First-principles data

| Formula | Symmetry | Theory | Result |
|---|---|---|---|
| trigonal RbHgIrF6 | #149 | r2SCAN meta-GGA | energy above hull 52 meV/atom; cohesive energy 3.45 eV/atom; density 5.70 g/cm³; formation energy with spin-orbit coupling -1.940 eV/atom |
| ScCuGe2 | Cmcm | r2SCAN meta-GGA | interband ε2 (3 eV) 16; interband ε2 (5 eV) 9.1 |
| RuPtP | F-43m | r2SCAN meta-GGA | computed band gap 0.00 eV |
| Sr4In5Sn6 | Cmc21 | r2SCAN meta-GGA | nearest neighbours (Sn–Sn) 2.89 Å; nearest neighbours (In–Sn) 2.92 Å; nearest neighbours (Sr–Sn) 3.33 Å |